Relaxed structures from a DFT study of interstitial H near the interface of pseudomorphic Ge on Si(001)

They can include metastable forms and reference structures, such as a clean host or a free molecule. Learned potentials proposed many of the starting structures, and made any amorphous part.

A periodic cell (Ge120HSi120, net moment 1 μB), relaxed in r2SCAN:
241
Lattice="12.174 0 0 0 12.174 0 0 0 33.8162" pbc="T T T"
Ge 7.912 0.608 0.717
Ge 11.565 1.826 0.717
Ge 3.042 3.044 0.717
Ge 6.695 4.261 0.717
Ge 10.347 5.478 0.717
Ge 1.825 6.695 0.717
Ge 5.477 7.913 0.717
Ge 9.13 9.131 0.717
Ge 0.608 10.348 0.717
Ge 4.26 11.565 0.717
Ge 12.172 -0.001 2.18
Ge 3.65 1.217 2.179
Ge 7.302 2.434 2.179
Ge 10.954 3.651 2.18
Ge 2.432 4.869 2.18
Ge 6.084 6.087 2.18
Ge 9.737 7.304 2.179
Ge 1.215 8.521 2.18
Ge 4.867 9.738 2.18
Ge 8.519 10.956 2.18
Ge 1.824 0.607 3.635
Ge 5.475 1.826 3.635
Ge 9.127 3.043 3.636
Ge 0.605 4.261 3.636
Ge 4.258 5.478 3.636
Ge 7.91 6.696 3.635
Ge 11.562 7.911 3.635
Ge 3.041 9.129 3.636
Ge 6.693 10.347 3.635
Ge 10.345 11.564 3.635
Ge 6.082 -0.001 5.093
Ge 9.734 1.215 5.094
Ge 1.215 2.433 5.093
Ge 4.866 3.652 5.095
Ge 8.518 4.87 5.093
Ge 12.169 6.086 5.096
Ge 3.648 7.303 5.095
Ge 7.3 8.521 5.095
Ge 10.952 9.737 5.093
Ge 2.43 10.954 5.095
Ge 11.561 1.824 6.549
Ge 7.906 0.607 6.551
Ge 3.039 3.043 6.552
Ge 6.692 4.263 6.551
Ge 10.342 5.478 6.554
Ge 1.822 6.694 6.553
Ge 5.473 7.912 6.554
Ge 9.126 9.129 6.552
Ge 0.603 10.344 6.551
Ge 4.256 11.563 6.551
Ge 3.646 1.215 8.009
Ge 7.301 2.436 8.008
Ge 10.953 3.649 8.009
Ge 2.429 4.868 8.013
Ge 6.082 6.086 8.013
Ge 9.731 7.304 8.014
Ge 1.211 8.52 8.013
Ge 4.863 9.738 8.013
Ge 8.511 10.953 8.011
Ge 12.164 12.17 8.008
Ge 1.817 0.604 9.462
Ge 5.474 1.828 9.462
Ge 9.128 3.038 9.466
Ge 0.601 4.26 9.47
Ge 4.255 5.477 9.471
Ge 7.905 6.697 9.474
Ge 11.558 7.911 9.471
Ge 3.036 9.13 9.471
Ge 6.688 10.343 9.474
Ge 10.336 11.565 9.466
Ge 6.085 0.006 10.922
Ge 9.732 1.214 10.932
Ge 1.208 2.428 10.922
Ge 4.868 3.65 10.927
Ge 8.523 4.865 10.922
Ge 12.166 6.086 10.932
Ge 3.65 7.305 10.93
Ge 7.289 8.517 10.942
Ge 10.94 9.739 10.924
Ge 2.428 10.958 10.927
Ge 7.907 0.602 12.392
Ge 11.559 1.827 12.387
Ge 3.036 3.032 12.375
Ge 6.7 4.256 12.377
Ge 10.338 5.479 12.391
Ge 1.821 6.696 12.384
Ge 5.462 7.907 12.406
Ge 9.121 9.127 12.393
Ge 0.591 10.357 12.376
Ge 4.261 11.57 12.375
Ge 12.162 0 13.849
Ge 3.647 1.215 13.844
Ge 7.299 2.433 13.845
Ge 10.943 3.65 13.849
Ge 2.404 4.85 13.83
Ge 6.074 6.063 13.85
Ge 1.175 8.522 13.83
Ge 4.845 9.75 13.848
Ge 9.716 7.298 13.856
Ge 8.506 10.948 13.857
Ge 1.817 0.618 15.301
Ge 5.477 1.812 15.302
Ge 9.121 3.04 15.307
Ge 0.592 4.261 15.305
Ge 4.244 5.4 15.277
Ge 7.89 6.693 15.318
Ge 11.545 7.91 15.307
Ge 2.981 9.184 15.275
Ge 6.68 10.33 15.316
Ge 10.338 11.563 15.308
H 5.119 7.811 15.662
Ge 3.778 7.346 16.664
Ge 9.738 1.218 16.772
Ge 1.216 2.441 16.77
Ge 4.873 3.626 16.783
Ge 8.532 4.871 16.772
Ge 0.02 6.098 16.768
Ge 7.313 8.521 16.798
Ge 10.964 9.744 16.772
Ge 2.423 10.98 16.783
Ge 6.093 12.168 16.772
Si 7.915 0.609 18.178
Si 11.566 1.827 18.174
Si 3.043 3.038 18.182
Si 6.704 4.263 18.176
Si 10.363 5.484 18.175
Si 1.863 6.709 18.155
Si 5.506 7.921 18.232
Si 9.149 9.138 18.183
Si 0.608 10.354 18.182
Si 4.266 11.567 18.176
Si -0.001 0.005 19.537
Si 3.653 1.214 19.537
Si 7.308 2.436 19.533
Si 10.964 3.656 19.53
Si 2.448 4.881 19.521
Si 9.752 7.307 19.533
Si 1.234 8.522 19.521
Si 8.529 10.96 19.536
Si 6.098 6.076 19.553
Si 4.87 9.752 19.553
Si 1.827 0.609 20.897
Si 5.482 1.827 20.895
Si 9.136 3.046 20.892
Si 0.619 4.268 20.886
Si 4.264 5.475 20.901
Si 7.928 6.696 20.899
Si 11.58 7.913 20.888
Si 3.044 9.135 20.902
Si 6.705 10.355 20.901
Si 10.351 11.57 20.899
Si 6.093 0.005 22.259
Si 9.744 1.223 22.257
Si 1.223 2.44 22.252
Si 4.872 3.65 22.259
Si 8.532 4.869 22.258
Si 0.009 6.089 22.252
Si 3.657 7.306 22.256
Si 7.311 8.523 22.255
Si 10.965 9.739 22.251
Si 2.434 10.959 22.261
Si 7.919 0.614 23.618
Si 11.571 1.831 23.614
Si 3.047 3.043 23.617
Si 6.701 4.262 23.614
Si 10.358 5.479 23.615
Si 1.832 6.696 23.616
Si 5.484 7.914 23.614
Si 9.138 9.132 23.613
Si 0.61 10.349 23.619
Si 4.265 11.567 23.615
Si 0.002 0.003 24.975
Si 3.655 1.217 24.977
Si 7.309 2.438 24.978
Si 10.963 3.654 24.977
Si 2.439 4.87 24.976
Si 6.091 6.088 24.975
Si 9.745 7.306 24.974
Si 1.221 8.522 24.976
Si 4.874 9.74 24.975
Si 8.527 10.958 24.974
Si 1.829 0.609 26.336
Si 5.481 1.828 26.335
Si 9.135 3.046 26.336
Si 0.614 4.262 26.337
Si 4.265 5.479 26.335
Si 7.918 6.697 26.334
Si 11.569 7.914 26.336
Si 3.047 9.131 26.335
Si 6.7 10.349 26.333
Si 10.351 11.568 26.335
Si 6.09 0.001 27.694
Si 9.741 1.219 27.695
Si 1.22 2.435 27.696
Si 4.872 3.653 27.696
Si 8.525 4.871 27.696
Si 0.003 6.088 27.696
Si 3.655 7.305 27.695
Si 7.307 8.523 27.694
Si 10.959 9.741 27.695
Si 2.437 10.957 27.695
Si 7.915 0.61 29.055
Si 11.567 1.827 29.055
Si 3.046 3.044 29.055
Si 6.698 4.262 29.055
Si 10.35 5.479 29.056
Si 1.829 6.697 29.055
Si 5.481 7.914 29.054
Si 9.133 9.131 29.054
Si 0.611 10.348 29.055
Si 4.263 11.566 29.054
Si 0.001 0 30.415
Si 3.654 1.217 30.415
Si 7.305 2.435 30.415
Si 10.957 3.652 30.415
Si 2.436 4.87 30.415
Si 6.088 6.088 30.415
Si 9.74 7.305 30.415
Si 1.219 8.522 30.415
Si 4.871 9.739 30.414
Si 8.523 10.957 30.414
Si 1.827 0.609 31.775
Si 5.479 1.826 31.776
Si 9.131 3.043 31.775
Si 0.609 4.261 31.775
Si 4.261 5.479 31.775
Si 7.914 6.696 31.775
Si 11.566 7.913 31.776
Si 3.044 9.131 31.775
Si 6.696 10.348 31.775
Si 10.349 11.566 31.775
Si 6.087 0 33.13
Si 9.739 1.217 33.131
Si 1.217 2.435 33.13
Si 4.869 3.652 33.131
Si 8.521 4.87 33.13
Si -0.001 6.087 33.131
Si 3.652 7.304 33.13
Si 7.304 8.522 33.13
Si 10.956 9.739 33.13
Si 2.434 10.956 33.131

A periodic cell (Ge120HSi120, net moment 1 μB), relaxed in r2SCAN:
241
Lattice="12.174 0 0 0 12.174 0 0 0 33.8162" pbc="T T T"
Ge 7.912 0.608 0.715
Ge 11.564 1.826 0.716
Ge 3.042 3.044 0.716
Ge 6.694 4.261 0.717
Ge 10.346 5.479 0.716
Ge 1.825 6.696 0.716
Ge 5.477 7.913 0.716
Ge 9.129 9.131 0.717
Ge 0.608 10.349 0.715
Ge 4.26 11.566 0.716
Ge 0.002 0.001 2.177
Ge 3.654 1.219 2.177
Ge 7.308 2.435 2.176
Ge 10.958 3.654 2.178
Ge 2.437 4.871 2.177
Ge 6.089 6.089 2.177
Ge 9.741 7.306 2.178
Ge 1.22 8.525 2.176
Ge 4.872 9.74 2.177
Ge 8.523 10.958 2.178
Ge 1.829 0.61 3.631
Ge 5.484 1.826 3.63
Ge 9.134 3.045 3.632
Ge 0.612 4.263 3.631
Ge 4.264 5.48 3.632
Ge 7.916 6.697 3.632
Ge 11.569 7.918 3.631
Ge 3.047 9.132 3.631
Ge 6.699 10.349 3.633
Ge 10.35 11.567 3.632
Ge 6.092 0.002 5.091
Ge 9.745 1.22 5.09
Ge 1.224 2.437 5.088
Ge 4.88 3.653 5.086
Ge 8.528 4.872 5.09
Ge 0.009 6.093 5.086
Ge 3.659 7.307 5.09
Ge 7.311 8.524 5.091
Ge 10.963 9.742 5.09
Ge 2.442 10.959 5.089
Ge 7.92 0.612 6.546
Ge 11.573 1.829 6.546
Ge 3.055 3.042 6.54
Ge 6.703 4.263 6.547
Ge 10.358 5.486 6.54
Ge 1.835 6.699 6.546
Ge 5.486 7.915 6.548
Ge 9.138 9.133 6.548
Ge 0.617 10.352 6.545
Ge 4.267 11.567 6.548
Ge 0.012 0.004 8.004
Ge 3.66 1.22 8.005
Ge 7.313 2.438 8.005
Ge 10.972 3.664 7.997
Ge 2.455 4.869 7.996
Ge 6.098 6.09 8.006
Ge 9.751 7.308 8.005
Ge 1.229 8.527 8.003
Ge 4.879 9.742 8.006
Ge 8.532 10.961 8.005
Ge 9.146 3.06 9.448
Ge 0.634 4.256 9.449
Ge 1.836 0.612 9.466
Ge 5.486 1.83 9.462
Ge 4.273 5.481 9.463
Ge 7.926 6.699 9.462
Ge 11.58 7.916 9.46
Ge 3.053 9.134 9.463
Ge 6.705 10.355 9.462
Ge 10.361 11.569 9.46
Ge 6.096 0.006 10.921
Ge 9.764 1.239 10.899
Ge 1.231 2.439 10.925
Ge 4.881 3.655 10.924
Ge 8.534 4.873 10.92
Ge 0.037 6.084 10.9
Ge 3.662 7.307 10.921
Ge 7.322 8.529 10.916
Ge 10.973 9.744 10.919
Ge 2.446 10.959 10.924
Ge 7.936 0.646 12.346
Ge 10.392 5.463 12.344
Ge 11.577 1.831 12.381
Ge 3.057 3.048 12.385
Ge 6.706 4.263 12.383
Ge 1.843 6.697 12.384
Ge 5.494 7.918 12.37
Ge 9.146 9.137 12.374
Ge 0.622 10.35 12.384
Ge 4.27 11.57 12.384
Ge 0.018 0.006 13.841
Ge 3.662 1.22 13.846
Ge 7.312 2.438 13.845
Ge 10.967 3.655 13.843
Ge 2.447 4.872 13.848
Ge 6.088 6.095 13.833
Ge 9.803 7.292 13.791
Ge 1.238 8.525 13.845
Ge 4.879 9.734 13.833
Ge 8.566 11.006 13.795
Ge 7.985 6.637 15.219
Ge 6.722 10.435 15.222
Ge 1.837 0.614 15.304
Ge 5.485 1.826 15.305
Ge 9.136 3.048 15.302
Ge 0.616 4.262 15.303
Ge 4.275 5.477 15.308
Ge 11.584 7.913 15.301
Ge 3.061 9.139 15.307
Ge 10.366 11.579 15.299
Ge 7.67 8.639 16.472
Ge 6.096 0.003 16.78
Ge 9.746 1.223 16.766
Ge 1.216 2.435 16.771
Ge 4.861 3.645 16.773
Ge 8.51 4.864 16.777
Ge 12.148 6.076 16.768
Ge 3.581 7.28 16.764
Ge 11.006 9.758 16.758
Ge 2.453 10.965 16.769
H 6.367 8.216 17.453
Si 7.921 0.617 18.174
Si 11.565 1.827 18.177
Si 3.035 3.04 18.181
Si 6.679 4.258 18.176
Si 10.331 5.47 18.176
Si 1.784 6.68 18.187
Si 9.203 9.156 18.186
Si 0.639 10.358 18.182
Si 4.265 11.568 18.178
Si 5.17 7.816 18.425
Si 12.17 0 19.535
Si 3.645 1.215 19.537
Si 7.296 2.434 19.536
Si 10.946 3.648 19.536
Si 2.422 4.861 19.539
Si 9.726 7.294 19.53
Si 1.206 8.52 19.539
Si 8.509 10.962 19.531
Si 6.059 6.026 19.6
Si 4.811 9.776 19.602
Si 1.816 0.607 20.902
Si 5.47 1.822 20.899
Si 9.12 3.043 20.898
Si 0.596 4.256 20.9
Si 4.228 5.447 20.935
Si 7.904 6.697 20.902
Si 11.548 7.914 20.897
Si 2.999 9.137 20.938
Si 6.69 10.346 20.904
Si 10.339 11.562 20.894
Si 9.726 1.214 22.257
Si 1.205 2.43 22.263
Si 4.848 3.627 22.287
Si 8.511 4.867 22.26
Si 12.161 6.086 22.257
Si 3.636 7.299 22.271
Si 7.29 8.518 22.264
Si 10.94 9.738 22.26
Si 2.399 10.965 22.288
Si 6.074 12.172 22.262
Si 7.901 0.607 23.62
Si 11.551 1.822 23.62
Si 3.023 3.027 23.639
Si 6.683 4.256 23.623
Si 10.336 5.477 23.619
Si 1.81 6.692 23.626
Si 5.463 7.909 23.625
Si 9.117 9.129 23.621
Si 0.579 10.351 23.637
Si 4.245 11.563 23.625
Si 12.151 0.001 24.991
Si 3.636 1.206 24.991
Si 7.295 2.432 24.981
Si 10.945 3.65 24.979
Si 2.421 4.865 24.983
Si 6.076 6.084 24.981
Si 9.728 7.302 24.98
Si 1.202 8.52 24.984
Si 4.857 9.736 24.981
Si 8.508 10.955 24.981
Si 1.81 0.6 26.347
Si 5.468 1.824 26.34
Si 9.121 3.042 26.341
Si 0.596 4.257 26.341
Si 4.25 5.476 26.339
Si 7.903 6.694 26.34
Si 11.552 7.91 26.342
Si 3.031 9.128 26.34
Si 6.683 10.347 26.34
Si 10.329 11.565 26.347
Si 9.726 1.218 27.704
Si 1.207 2.431 27.701
Si 4.861 3.651 27.699
Si 8.513 4.868 27.699
Si 12.164 6.084 27.7
Si 3.643 7.302 27.699
Si 7.295 8.521 27.698
Si 10.945 9.737 27.701
Si 2.424 10.951 27.704
Si 6.077 12.173 27.7
Si 7.902 0.609 29.061
Si 11.556 1.824 29.06
Si 3.035 3.042 29.058
Si 6.687 4.26 29.058
Si 10.339 5.476 29.059
Si 1.818 6.693 29.058
Si 5.47 7.912 29.057
Si 9.121 9.129 29.059
Si 0.599 10.344 29.061
Si 4.252 11.563 29.059
Si 3.646 1.216 30.417
Si 7.297 2.436 30.419
Si 10.95 3.651 30.418
Si 2.429 4.868 30.417
Si 6.081 6.087 30.416
Si 9.732 7.303 30.418
Si 1.21 8.519 30.418
Si 4.864 9.738 30.417
Si 8.515 10.956 30.418
Si 12.168 12.172 30.418
Si 1.821 0.608 31.776
Si 5.472 1.826 31.777
Si 9.125 3.043 31.778
Si 0.604 4.26 31.777
Si 4.256 5.478 31.776
Si 7.908 6.695 31.777
Si 11.559 7.911 31.778
Si 3.038 9.13 31.776
Si 6.69 10.347 31.777
Si 10.343 11.564 31.777
Si 6.085 0 33.131
Si 9.737 1.217 33.13
Si 1.215 2.435 33.131
Si 4.867 3.653 33.131
Si 8.519 4.87 33.131
Si 12.171 6.086 33.132
Si 3.65 7.305 33.13
Si 7.302 8.522 33.131
Si 10.954 9.739 33.131
Si 2.433 10.957 33.13

A periodic cell (Ge120HSi120, charge +1), relaxed in r2SCAN:
241
Lattice="12.174 0 0 0 12.174 0 0 0 33.8162" pbc="T T T"
Ge 7.909 0.609 0.709
Ge 11.561 1.826 0.71
Ge 3.039 3.044 0.709
Ge 6.691 4.261 0.71
Ge 10.343 5.479 0.71
Ge 1.822 6.697 0.71
Ge 5.474 7.913 0.709
Ge 9.126 9.13 0.71
Ge 0.605 10.349 0.709
Ge 4.256 11.566 0.709
Ge 12.171 0 2.174
Ge 3.648 1.218 2.173
Ge 7.302 2.434 2.173
Ge 10.953 3.653 2.174
Ge 2.431 4.87 2.174
Ge 6.083 6.087 2.174
Ge 9.735 7.304 2.175
Ge 1.214 8.523 2.174
Ge 4.867 9.739 2.173
Ge 8.518 10.956 2.173
Ge 1.824 0.606 3.627
Ge 5.477 1.822 3.624
Ge 9.128 3.04 3.627
Ge 0.606 4.258 3.626
Ge 4.258 5.475 3.627
Ge 7.91 6.691 3.627
Ge 11.563 7.91 3.626
Ge 3.043 9.127 3.626
Ge 6.694 10.344 3.627
Ge 10.346 11.561 3.626
Ge 9.739 1.213 5.089
Ge 1.216 2.431 5.091
Ge 4.871 3.648 5.089
Ge 8.52 4.865 5.093
Ge 0 6.085 5.09
Ge 3.652 7.301 5.093
Ge 7.303 8.518 5.092
Ge 10.955 9.735 5.092
Ge 2.435 10.953 5.09
Ge 6.086 12.171 5.09
Ge 7.913 0.603 6.542
Ge 11.565 1.818 6.543
Ge 3.046 3.036 6.542
Ge 6.694 4.253 6.547
Ge 10.349 5.473 6.542
Ge 1.827 6.688 6.546
Ge 5.479 7.905 6.546
Ge 9.129 9.123 6.545
Ge 0.611 10.339 6.542
Ge 4.262 11.557 6.545
Ge 3.655 1.21 8.013
Ge 7.306 2.426 8.016
Ge 10.959 3.646 8.008
Ge 2.441 4.86 8.011
Ge 6.088 6.079 8.017
Ge 9.74 7.296 8.014
Ge 1.219 8.515 8.015
Ge 4.872 9.732 8.015
Ge 8.52 10.952 8.011
Ge 0.005 12.164 8.011
Ge 1.832 0.593 9.465
Ge 5.48 1.814 9.469
Ge 9.135 3.04 9.463
Ge 0.615 4.245 9.458
Ge 4.263 5.467 9.469
Ge 7.916 6.686 9.468
Ge 11.567 7.903 9.464
Ge 3.047 9.12 9.468
Ge 6.699 10.34 9.468
Ge 10.349 11.558 9.458
Ge 9.752 1.214 10.928
Ge 1.221 2.418 10.934
Ge 4.875 3.64 10.941
Ge 8.523 4.859 10.942
Ge 0.01 6.07 10.925
Ge 3.655 7.293 10.941
Ge 7.308 8.513 10.938
Ge 10.953 9.732 10.929
Ge 2.445 10.945 10.944
Ge 6.089 12.162 10.946
Ge 7.927 0.61 12.376
Ge 11.572 1.815 12.393
Ge 3.046 3.02 12.385
Ge 6.697 4.252 12.399
Ge 10.361 5.466 12.379
Ge 1.824 6.686 12.386
Ge 5.481 7.909 12.391
Ge 9.134 9.126 12.387
Ge 0.603 10.343 12.378
Ge 4.27 11.542 12.406
Ge 2.43 4.846 13.847
Ge 9.755 7.29 13.844
Ge 1.214 8.521 13.844
Ge 8.528 10.962 13.845
Ge 3.66 1.2 13.87
Ge 7.307 2.418 13.865
Ge 10.955 3.64 13.86
Ge 6.088 6.081 13.866
Ge 4.882 9.715 13.891
Ge 0.015 12.163 13.865
Ge 1.839 0.587 15.325
Ge 5.491 1.792 15.323
Ge 9.135 3.023 15.317
Ge 0.609 4.247 15.311
Ge 4.259 5.426 15.297
Ge 7.944 6.66 15.297
Ge 11.57 7.906 15.304
Ge 3.031 9.093 15.312
Ge 6.735 10.325 15.314
Ge 10.355 11.554 15.306
Ge 9.747 1.199 16.782
Ge 1.222 2.422 16.786
Ge 4.881 3.624 16.788
Ge 8.512 4.841 16.785
Ge 12.158 6.073 16.778
Ge 3.593 7.223 16.751
Ge 7.409 8.496 16.753
Ge 10.978 9.736 16.779
Ge 2.464 10.93 16.797
Ge 6.095 12.134 16.801
H 4.953 9.475 17.038
Si 5.378 8.23 17.954
Si 7.913 0.62 18.185
Si 11.566 1.824 18.185
Si 3.039 3.056 18.185
Si 6.675 4.309 18.196
Si 10.334 5.477 18.179
Si 1.801 6.673 18.19
Si 9.171 9.129 18.195
Si 0.623 10.352 18.183
Si 4.269 11.564 18.215
Si 6.042 6.212 19.445
Si 0.002 0 19.541
Si 3.646 1.233 19.536
Si 7.295 2.457 19.53
Si 10.954 3.654 19.536
Si 1.222 8.522 19.539
Si 8.521 10.96 19.54
Si 2.43 4.871 19.553
Si 9.746 7.301 19.551
Si 4.859 9.784 19.634
Si 1.825 0.617 20.9
Si 5.474 1.845 20.894
Si 9.122 3.058 20.892
Si 0.603 4.259 20.904
Si 4.282 5.514 20.862
Si 7.875 6.715 20.858
Si 11.572 7.914 20.903
Si 3.027 9.132 20.933
Si 6.71 10.366 20.935
Si 10.345 11.572 20.897
Si 4.869 3.681 22.238
Si 8.504 4.895 22.234
Si 6.089 0.026 22.267
Si 9.733 1.229 22.254
Si 1.21 2.436 22.263
Si 0.001 6.088 22.262
Si 3.648 7.299 22.264
Si 7.312 8.522 22.263
Si 10.956 9.744 22.257
Si 2.422 10.969 22.269
Si 7.912 0.629 23.622
Si 11.557 1.835 23.618
Si 3.045 3.058 23.604
Si 6.691 4.279 23.606
Si 10.335 5.491 23.605
Si 1.824 6.696 23.623
Si 5.476 7.923 23.614
Si 9.133 9.136 23.62
Si 0.598 10.361 23.624
Si 4.258 11.578 23.616
Si 12.163 0.011 24.981
Si 3.649 1.232 24.97
Si 7.3 2.455 24.974
Si 10.945 3.665 24.969
Si 2.431 4.872 24.978
Si 6.084 6.098 24.974
Si 9.739 7.311 24.977
Si 1.214 8.528 24.974
Si 4.867 9.749 24.973
Si 8.518 10.966 24.973
Si 1.822 0.621 26.33
Si 5.474 1.839 26.331
Si 9.125 3.058 26.335
Si 0.6 4.269 26.331
Si 4.258 5.486 26.333
Si 7.909 6.706 26.334
Si 11.564 7.92 26.336
Si 3.04 9.14 26.331
Si 6.692 10.358 26.332
Si 10.339 11.575 26.338
Si 6.082 0.011 27.69
Si 9.73 1.228 27.694
Si 1.209 2.443 27.692
Si 4.865 3.661 27.693
Si 8.517 4.881 27.696
Si 12.17 6.093 27.694
Si 3.648 7.313 27.691
Si 7.3 8.531 27.692
Si 10.951 9.746 27.693
Si 2.43 10.966 27.689
Si 3.037 3.052 29.05
Si 0.605 10.356 29.05
Si 4.256 11.574 29.049
Si 7.906 0.618 29.052
Si 11.559 1.833 29.052
Si 6.69 4.269 29.052
Si 10.344 5.487 29.053
Si 1.823 6.703 29.051
Si 5.474 7.921 29.05
Si 9.126 9.138 29.052
Si 12.168 0.006 30.41
Si 3.645 1.224 30.409
Si 7.298 2.442 30.412
Si 10.95 3.659 30.411
Si 2.429 4.876 30.411
Si 6.081 6.094 30.411
Si 9.734 7.312 30.412
Si 1.212 8.528 30.409
Si 4.864 9.747 30.409
Si 8.516 10.964 30.41
Si 1.821 0.614 31.77
Si 5.472 1.831 31.77
Si 9.125 3.048 31.771
Si 0.603 4.266 31.77
Si 4.256 5.483 31.77
Si 7.908 6.7 31.77
Si 11.561 7.919 31.77
Si 3.039 9.136 31.769
Si 6.691 10.353 31.77
Si 10.343 11.57 31.77
Si 6.081 0.004 33.124
Si 9.734 1.221 33.125
Si 1.211 2.439 33.125
Si 4.864 3.656 33.125
Si 8.516 4.874 33.126
Si 12.168 6.091 33.125
Si 3.647 7.309 33.125
Si 7.299 8.525 33.125
Si 10.951 9.743 33.126
Si 2.429 10.96 33.124
